Crystal & System & Method & Remark & Result \\
\hline
an isolated pair of neutral Fe atoms & lowest electronic state found, relative to the separate atoms & scalar-relativistic Hartree-Fock & not checked against measurements & interaction energy at a separation of 0.25 Å 7372.9 eV; interaction energy at a separation of 0.3 Å 4741.0 eV; interaction energy at a separation of 0.35 Å 3221.2 eV; interaction energy at a separation of 0.4 Å 2287.0 eV; interaction energy at a separation of 0.45 Å 1599.8 eV; interaction energy at a separation of 0.5 Å 1111.4 eV \\
NbCl$_{5}$ adsorbate on a hydroxylated monoclinic HfO$_{2}$($\bar{1}$11) surface with terminal and bridging OH coverages of 2.3 and 2.3 per nm², respectively & intact molecule, surface coverage 0.76 nm^-2 & ωB97M-V//r2SCAN+rVV10 & not checked against measurements; a bond of the surface opens & energy of adsorption, negative when adsorption is favorable -3.12 eV \\
a rearranged form of amorphous InGaZnO4 with OH, after replacing 5.2 OH per nm² by Br & 1.16 nm² cell & r2SCAN+rVV10 & a rebuilt layer, which a real surface needn't reach; one patch of a glass that a learned potential made & mean Bader charge before modification of surface In bonded to 2 Br of the added atoms 1.98 e; ⟨q$_{Bader}$⟩ after modification, surface In coordinated by 2 added Br 1.79 e; average backbond length to O before the modification for surface In bound to 2 of the added Br (intact backbonds only) 2.193 Å; d$_{bb}$(In–O), mean over intact back bonds, after modification, surface In bonded to 2 added Br 2.126 Å \\
amorphous-phase In$_{2}$O$_{3}$ & O atom (bonded to 4 In; to 3 In without the defect; 3.94 Å from the defect) at interstitial H (charge -1; as H on metal; nearest metals In at 1.8 Å, In at 1.9 Å, In at 3.2 Å, In at 3.3 Å and In at 3.4 Å) & LAK on r2SCAN geometries & such values missed their lab check; a learned potential made the glass; usually not the lowest form at this charge; includes a lasting rearrangement of the glass & ¹⁷O NMR quadrupolar coupling parameter C_Q 1.81 MHz \\
PH3 adsorbed on Rh(111) & - & detailed balance with unit sticking on rev-vdW-DF2 & this method missed its lab check on binding energies & desorption rate constant at 200 °C, log10(k/s⁻¹) -1.8; desorption rate constant at 300 °C, log10(k/s⁻¹) 1.1; desorption rate constant at 400 °C, log10(k/s⁻¹) 3.2 \\
aqueous-phase Si-N cleavage by HF + AcOH in SiF$_{3}$-N(SiH$_{3}$)$_{2}$ (SiN cluster model) & microsolvated by 3 additional H2O, c(preassociated etchant) = 1 mol/L, associative path & r2SCAN-D4/SMD//B3LYP-D4 & this method missed its lab check & Gibbs free energy of the third intermediate (adduct) relative to the separated reactants at 25 °C -29.5 kJ/mol; G(INT4, adduct) − G(separated reactants) at 25 °C -24.0 kJ/mol; Gibbs free energy of the fifth transition state (Si–N bond cleavage) relative to the separated reactants at 25 °C -14.4 kJ/mol; product-complex free energy at 25 °C, referenced to the free reactants -39.1 kJ/mol \\
BPSG dielectric containing three boron and two phosphorus atoms per 14 silicon atoms (represented by Si$_{28}$B$_{6}$P$_{4}$O$_{75}$) & reaction B-O + NH3 → B-NH2 + H-O of one molecule with one B-O bond, minimum encountered when sampling such bonds & r2SCAN+rVV10 & this method missed its lab check on reaction energies; the glass is a bond-switching model & energy change on reaction, starting from the free gas and the gas-free glass (negative when favoured) -0.76 eV \\
the aqueous cleavage of the Ge-Si bond of Ge(SiH3)3-SiH3 (a cluster model of SiGe) by HF2⁻ & 3 further explicit waters, etchant at 1 mol/L, direct path with no adduct & PBE0-D3(BJ)/SMD//B3LYP-D4 & this method missed its lab check; the change with temperature is unreliable; ωB97M-V's barriers for Ge and SiGe are far above those from measured etch rates & lg(k/s⁻¹) per bond from Eyring theory at 80 °C and c(etchant) = 1 mol/L -16.2 \\
added Al atom in a-Na$_{2}$Si$_{2}$O$_{5}$ & q = +3, midgap Fermi level, mean over the most stable site in each supercell & r2SCAN+rVV10 on r2SCAN geometries & not checked against measurements; a learned potential made the glass & E$_{sol}$ (ref. bulk Al) -3.72 eV; E$_{sol}$ (ref. free Al atom) -7.46 eV \\
oxygen vacancy near the interface between nitrided SiO$_{2}$ and the polar faces of 4H-SiC & in amorphous SiO$_{2}$, 1.5 Å from interface 2 (nitrided SiO$_{2}$ on C-face 4H-SiC(000$\bar{1}$)), site bonded to 2 Si & HISS & one site in one model; the same calculation in HSE06 missed its lab check & thermodynamic charge-state transition energy (+2/0) measured from the valence band top of 4H-SiC 0.88 eV \\
alpha-diarsenic triselenide & Sb-for-Se substitution, 4e site, 2 × As at avg. 2.45 Å, all Δμ = 0 vs. the pure elements & rev-vdW-DF2 with HSE06 band edges & not checked against measurements & E$_{form}$ (E$_{F}$ at midgap) 1.03 eV; q minimizing the formation energy E$_{f}$(q) at E$_{F}$ = E$_{g}$/2 above the VBM -1 e \\
β-trisilicon tetranitride & complex formed by the O interstitial and an Al-for-Si substitution, charge state -1 & DFT (r2SCAN) & such values missed their lab check & initial-state N 1s core-level binding energy shift relative to the pristine crystal for an atom 1.5 Å from the defect center 1.13 eV; initial-state E$_{B}$(defective) − E$_{B}$(pristine) for N 1s, averaged over 2 atoms 2.1 Å from the defect center -1.63 eV; initial-state E$_{B}$(defective) − E$_{B}$(pristine) for Si 2p, averaged over 2 atoms 2.7 Å from the defect center -0.37 eV; initial-state N 1s core-level binding energy shift relative to the pristine crystal for an atom 2.7 Å from the defect center -1.35 eV; initial-state N 1s core-level binding energy shift relative to the pristine crystal for an atom 2.9 Å from the defect center -0.50 eV; initial-state Si 2p core-level binding energy shift relative to the pristine crystal for an atom 2.9 Å from the defect center -0.79 eV \\